Calculated properties

Compound	System	Functional	Remark	Result
elementary step H2O* → OH* + H* on CH2CHCH2-covered Mo(321) with 2.7 preadsorbed CH2CHCH2 per nm²	cell cross-section 1.11 nm^2	harmonic transition-state theory on optB88-vdW//rev-vdW-DF2	the same calculation in rev-vdW-DF2 missed its lab check on clean surfaces' barriers; the layer rearranges into a higher form than its reference, and a lower one may exist	log10(k_1/s⁻¹), forward step, T = 200 °C 11.3; log10(k_1/s⁻¹), forward step, T = 300 °C 11.5; log10(k_1/s⁻¹), forward step, T = 400 °C 11.6
(CH3)3CNH2* → CH3C(CH2)(CH3)NH2* + H*, Ru(0001), 1.9 chd nm⁻² precoverage	1.59 nm² cell, chd: 1,3-cyclohexadiene	harmonic transition-state theory on optB88-vdW//rev-vdW-DF2	the same calculation in rev-vdW-DF2 missed its lab check on clean surfaces' barriers; may be too fast, as any rise to the separated fragments isn't counted	log10(k_1/s⁻¹), forward step, T = 200 °C 5.4; log10(k_1/s⁻¹), forward step, T = 300 °C 6.6; log10(k_1/s⁻¹), forward step, T = 400 °C 7.4
the reaction NHNH* → 2 NH* on Rh(100)	-	harmonic transition-state theory on r2SCAN+rVV10//rev-vdW-DF2	the same calculation in rev-vdW-DF2 missed its lab check on barriers	log10(k_1/s⁻¹), forward step, T = 200 °C 4.7; log10(k_1/s⁻¹), forward step, T = 300 °C 6.2; log10(k_1/s⁻¹), forward step, T = 400 °C 7.3; log10 of the reverse rate coefficient in s⁻¹ per surface site at 300 °C, for unit coverages of the reacting species -5.3; log₁₀ of the surface reaction probability per collision from the gas phase at 300 °C 0.0
the reaction CH3O* → CH3* + O* on Ir(100)	-	harmonic transition-state theory on RPBE//rev-vdW-DF2	-	log10(k_1/s⁻¹), forward step, T = 200 °C -4.0; log10(k_1/s⁻¹), forward step, T = 300 °C -0.9; log10(k_1/s⁻¹), forward step, T = 400 °C 1.2; log10 of the reverse rate coefficient in s⁻¹ per surface site at 300 °C, for unit coverages of the reacting species -2.7